## HfZr3Pd2 [#99]
r2SCAN meta-GGA results
shear modulus: 52 GPa
Young's modulus: 139 GPa

## Ta6B4C5 [C2/m]
r2SCAN meta-GGA results
shear modulus: 196 GPa
Young's modulus: 488 GPa